Calculated properties

At the one-shot HSE06 on r²SCAN+rVV10 orbitals and geometries level, a free-standing ZrO2 slab (parent phase: monoclinic P21/c, orientation: (-111), cation layers: 6) (without passivation, 1 Hf_Zr per 44 Å² cell, dopants in the first subsurface cation plane) (remark: not checked against measurements; the k-mesh can miss a band edge) shows an ionisation energy at the face closer to the dopants of 7.61 eV, an ionisation potential of the surface furthest from the dopants of 7.59 eV, an EA (surface nearest the dopants) of 2.53 eV, an electron affinity of the far surface of 2.51 eV and a calculated band gap E_g (counting any surface states) of 5.09 eV.